Calculated properties

The (101) surface of NiCu2Al3 (P4/mmm) (11.2 Å film) was studied in GGA-PBEsol, where its surface energy per unit area equals 1.74 J/m2.